DFT results

rev-vdW-DF2 predicts that HfReS2Se2 (space group P3m1) (-1.5% biaxial strain in the (0001) plane) has a computed Eg of 0.00 eV.